At the PBEsol level, NiZn3 (I4/mmm) shows a formation enthalpy of -0.18 eV per atom.

According to r2SCAN, Mg3Pt (Pm-3m, No. 221) has a reflectance R at λ = 589 nm of 84.82 %, an index of refraction at 589 nm of 0.816 and an optical extinction coefficient at a wavelength of 193 nm of 1.542.

According to TM, YGaSi2 (P4/mmm) has an average DOS within approximately ±0.4 eV of the Fermi level of 0.392 states/eV per atom.

At the r2SCAN level, CrGaRu2Zn (P4/mmm, No. 123) (1 + 1 superlattice) shows a volume per atom of 13.4 Å³/atom.